Calculated properties

crystal; symmetry; system; method; density of states within about 0.4 eV of the Fermi level [states/eV per atom]
Sc2MoAl3; R-3m; neutral Sc-on-Al antisite, 24-atom cell; HSE06; 0.598
Ta3RhCo8; P2/m; Nb substituting for Ta (next to 10 Co and 2 Rh), 1 in 6; HSE06; 0.384